crystal, symmetry, system, functional, remark, result
KCdSb, P4/nmm, -, SevenNet-l3i5 (machine-learned potential), -, volume 33.2 Å³ per atom
Ti2SiGe, P-6m2, "(11-20) facet, slab thickness = 7.0 Å", SCAN, -, work function 3.46 eV
SnHf3S4Se2Te2, -, sheet, HSE03, "doubtful: the step to a band edge, which was taken from another method's bands, may not hold here", computed band gap 0.00 eV
TaNbAl6, C2/m, "neutral Ta-on-Al antisite (next to 8 Al, 2 Nb and 2 Ta), 24-atom cell", DFT-PBEsol, -, mean outward shift of the defect site's first shell of neighbours 0.015 Å; largest shift of a host atom 0.067 Å